First-principles data

We ran rev-vdW-DF2 on a neutral N-on-C antisite in TiTaCN (R3m) (28-atom cell, from the pure elements) (remark: doubtful: it includes the strain energy of another functional's geometry) and found that its formation enthalpy is -1.4 eV.

We ran PBEsol on a chromium-on-titanium substitution in NiAs-type titanium arsenide ((0001)-oriented, in-plane biaxial strain of -0.8%, 1 of 18 sites doped) and found that its D(E) averaged from about 0.4 eV below to about 0.4 eV above E_F is 0.765 states/eV per atom, its spin polarization near E_F is -0.16 % and its largest atomic spin magnetic moment is 2.181 Bohr magnetons.

We ran PBEsol on an antimony-on-selenium substitution in wurtzite zinc selenide (No. 186) ((0001)-oriented, in-plane biaxial strain of +2%, 1 of 18 sites doped) and found that its calculated max. energy gap near E_F is 0.676 eV and its calculated energy gap between occupied and unoccupied states is 0.000 eV. Experiment gives undoped ZnSe (wurtzite, P63mc) a band gap of 2.8 eV (300 K, direct).

When F substituting for S in Cd2SSe (R3m) (1 in 7) is calculated with PBEsol, the substitution energy is -0.5 eV.

We ran r2SCAN on MoWPt₄NiSi₅ (No. 6) and found that its average bond length from Mo to its 7 closest atoms is 2.554 Å and its average bond length from W to its 7 closest atoms is 2.538 Å.

When strontium plumbate (No. 63) is calculated with PBE (remark: doubtful), the orientationally averaged effective hole mass (harmonic average) is 1.847 m₀.

When AuCd₃ (No. 221) is calculated with PBEsol, the D(E) averaged from about 0.2 eV below to about 0.2 eV above E_F is 0.289 states/eV per atom.

When a (110) slab of B2 TaW (9.2 Å thick film) is calculated with LDA, the D(E) averaged from about 0.2 eV below to about 0.2 eV above E_F is 0.844 states/eV per atom.